r2SCAN gives Ta3PdAl2C (Fd-3m) a states at Fermi level with spin-orbit coupling of 0.32 per eV per atom.
r2SCAN predicts that tetragonal La2Ir3AuSb4 (P-4m2) has a colour CIELAB (L*) of 71, a colour CIELAB (a*) of -1, a colour CIELAB (b*) of -1 and a colour CIELAB (C*) of 2.
r2SCAN+U+rVV10 predicts that monoclinic CuPuBr6 (C2/m) has a nearest neighbours (Cu–Br) of 2.46 Å and a nearest neighbours (Pu–Br) of 2.68 Å.
r2SCAN+rVV10 predicts that rhombohedral MnGeSe3 (R-3) has a mean Bader basin volume (Mn) of 11.8 Å³, a mean Bader basin volume (Ge) of 16.1 Å³ and a mean Bader basin volume (Se) of 28.6 Å³.
r2SCAN shifted to the HSE06 gap predicts that orthorhombic Hg(HF2)2 (Fddd) has a refractive index at long wavelengths of 1.55, an electronic permittivity of 2.41, a refractive index at 589 nm of 1.57, a birefringence at long wavelengths of 0.062, a birefringence at 589 nm of 0.064 and a Abbe number of 54.
r2SCAN predicts that triclinic RbHg2InF8 (P-1) has an electron effective mass of 0.62 electron masses.
r2SCAN+U+rVV10 gives trigonal RbTlWBr6 (P-31c) an energy above hull of 97 meV/atom and a density of 4.78 g/cm³.
r2SCAN gives tetragonal Nb3Mo4 (I4/mmm) a permittivity at 633 nm (ε1) of -3.0 and a permittivity at 633 nm (ε2) of 28.
r2SCAN+rVV10 predicts that C13H16N4OS (P-1) has an electrons per atom (filled shells, C 2p) of 2.7, a band centre from the valence band top (filled shells, C 2p) of -5.24 eV, an electrons per atom (filled shells, H 1s) of 0.6, a band centre from the valence band top (filled shells, H 1s) of -5.69 eV, an electrons per atom (filled shells, O 2p) of 4.6 and a band centre from the valence band top (filled shells, O 2p) of -5.27 eV.
r2SCAN predicts that tetragonal Cu4HfS4 (I-42m) has a hole mass (in the ab plane) of 2.1 m_e and a hole mass (along c) of 2.7 m_e.
r2SCAN predicts that monoclinic V7P4 (C2/m) has a volume of 12.6 Å³ per atom.
r2SCAN gives the 155Gd Mössbauer spectrum of GdY2Pd3In3 (Amm2) an isomer shift against a source in SmPd3 (Gd) of 0.34 mm/s, a quadrupole coupling (Gd) of 1.30 mm/s, a field gradient Vzz (Gd) of 2.96 ×10²¹ V/m² and a field gradient's asymmetry (Gd) of 0.52.
r2SCAN+rVV10 gives orthorhombic NaTlCaCl4 (Imma) a hole mass (along a) of 1.1 m_e, a hole mass (along b) of 1.1 m_e and a hole mass (along c) of 24 m_e.
r2SCAN predicts that Ti4AuAsN2 (P-6m2) has a bulk modulus of 189 GPa.
r2SCAN+rVV10 gives C26H32N6NiO8 (P-1) a magnetisation of 0.037 T.
r2SCAN predicts that NiZn4 (I4/m) has an interband ε2 (0.5 eV) of 68, an interband ε2 (0.75 eV) of 56, an interband ε2 (1 eV) of 40, an interband ε2 (1.25 eV) of 30, an interband ε2 (1.5 eV) of 25 and an interband ε2 (2 eV) of 26.
r2SCAN+rVV10 predicts that monoclinic Ba8PdGa2 (C2/m) has a nearest neighbours (Ba–Pd) of 3.14 Å and a nearest neighbours (Ba–Ga) of 3.38 Å.
r2SCAN+rVV10 predicts that PdTcO5 (P1) has a nearest neighbours (Tc–O) of 1.68 Å and a nearest neighbours (Pd–O) of 1.87 Å.
r2SCAN predicts that hexagonal YPd2Zn (P63/mmc) has a mean Bader charge (Y) of 1.77 e, a mean Bader charge (Pd) of -0.98 e and a mean Bader charge (Zn) of 0.18 e.
r2SCAN gives K3Mg2PaO6 (C2/m) a calculated band gap of 3.69 eV.
r2SCAN gives hexagonal CeNbGe3 (P63/mmc) a volume of 20.4 Å³ per atom.
r2SCAN gives tetragonal NbIr2Cu (I4/mmm) a unscreened plasma energy of free electrons of 5.72 eV, a least unscreened plasma energy over polarisations of 5.03 eV, a lowest plasmon of 14.55 eV, a sunlight absorbed by an opaque piece of 39 %, a daylight through a 10 nm film of 20 % and a width of hyperbolic range of 0.00 eV.
r2SCAN+rVV10 predicts that CsCl-type RbI (Pm-3m) has a calculated least direct gap of 4.45 eV and a calculated band gap with spin-orbit coupling of 4.12 eV. Experimentally, RbI (rock salt, Fm-3m) has a band gap of 6.3 eV (mostly low-temperature values). Experimentally, RbI (rocksalt, Fm-3m) has a band gap of 6.1 eV.
r2SCAN predicts that orthorhombic LaCoAl2 (Cmcm) has a mean Bader charge (La) of 1.16 e, a mean Bader charge (Co) of -2.78 e and a mean Bader charge (Al) of 0.81 e.
r2SCAN predicts that orthorhombic Ti4GaC2 (Cmcm) has a formation energy of -0.81 eV per atom.
r2SCAN+rVV10 gives Ra2PbSe3 (Immm) an electrons per atom (filled shells, Pb 6s) of 2.0, a band centre from the valence band top (filled shells, Pb 6s) of -6.85 eV, an electrons per atom (filled shells, Pb 6p) of 1.6, an electrons per atom (filled shells, Se 4p) of 5.2 and a band centre from the valence band top (filled shells, Se 4p) of -0.97 eV.
r2SCAN predicts that tetragonal Ba5Pd2Bi (I4/mcm) has a magnetic moment of 0.04 μB per atom.
r2SCAN gives monoclinic Hf2W3Si4 (P21/c) an interband ε2 (0.5 eV) of 96, an interband ε2 (0.75 eV) of 59, an interband ε2 (1 eV) of 42, an interband ε2 (1.25 eV) of 33, an interband ε2 (1.5 eV) of 27 and an interband ε2 (2 eV) of 20.
r2SCAN predicts that Mn4RhPd3 (Pmmm) has a mean Bader basin volume (Mn) of 11.3 Å³, a mean Bader basin volume (Rh) of 17.6 Å³ and a mean Bader basin volume (Pd) of 17.8 Å³.
r2SCAN predicts that orthorhombic BaIn7Sn5 (Imm2) has a volume of 29.2 Å³ per atom.
r2SCAN+rVV10 gives monoclinic Ag2CdCl6 (P21/c) a nearest neighbours (Ag–Cl) of 2.46 Å and a nearest neighbours (Cd–Cl) of 2.56 Å.
r2SCAN gives tetragonal CrMn2Rh9 (P4/mmm) a states at the Fermi level of 0.91 per eV per atom.